Crystal; System; Method; Remark; Shortest bond from adsorbate O to surface Ti [Å]
OH on the clean TiN(111) surface, Ti-terminated; associative (non-dissociative) adsorption at 1.08 nm⁻²; rev-vdW-DF2; at best metastable, as a reacted form is lower in r2SCAN+rVV10; 2.13